First-principles data

Calculations on CdHg₁₁S₁₂ in No. 6 with MACE-MPA-0+D3(BJ) (machine-learned potential) yield a volume of 26 Å³ per atom.

With GGA-PBEsol, we obtain for Pt₂Sc₂Se₇ in No. 227 a volume of 22 Å³ per atom.

Calculations on YNiZn3 in P21/m with r²SCAN yield a volume of 17 Å³ per atom.

With r²SCAN, we obtain for Pd3PtNi4Ge2Ti2 in I4mm a volume of 14 Å³ per atom.